Computed values

Q: What does r2SCAN meta-GGA give for an isolated 0.82 nm thick (111) slab of CoSi2 (cobalt disilicide) [Fm-3m] (atomic layers: 8, termination: Si on both faces, as-cut spacing to next Si layer: 1.53 Å)?
A: The relaxed d_1,2 (top layer = 1) is 1.447 Å, the relaxed d_2,3 (top layer = 1) is 0.834 Å and the relaxed d_3,4 (top layer = 1) is 0.890 Å.

Task: estimate the r2SCAN+rVV10 result for the etch step *OH + *OH → *O + H2O(g) (H2O forming from OH and a neighbouring OH; once the site has reacted with 2 HCl) on bare SrO-terminated tetragonal SrTiO3(001) (A = 1.21 nm² per surface cell) (remark: not checked against measurements; a higher saddle may lie on the way; the initial surface may have a lower form; the product is barely a minimum; the saddle covers only a later part of the step; the saddle covers only part of the step).
Answer: backward barrier from the adsorbed product state 0.01 eV

Q: What does ωB97X-D3(BJ) give for gaseous V(OMe)⁺ (quartet, cation of: methoxovanadium)?
A: The interatomic distance d(V-O) is 1.698 Å.

Q: What does r2SCAN meta-GGA give for Tc on Ga's site in InGaZnO4 [P2/m] (with its cations ordered, in its lowest form at each charge) (remark: the supercell may bias an open shell's anisotropy; not checked against measurements)?
A: The dE_f/dε_∥ ((001) biaxial strain, tension positive, charge state +2, E_F = E_VBM) is 69 meV/% and the dE^f/dε under [100] uniaxial tension, charge state +2, E_F = E_V is 4 meV/%.